Calculated properties

crystal	system	theory	remark	thermochemical threshold E_th(0 K) [eV]
gas-phase ion-pair formation e⁻ + SiMe2(OSiMe3)2 → (CH3)3SiOSi(CH3)2OSi(CH2)(CH3)2⁺ (rearranged) + H⁻ + e⁻	parent molecule: octamethyltrisiloxane	r2SCAN-D4//ωB97X-D3(BJ)	not checked against measurements	9.38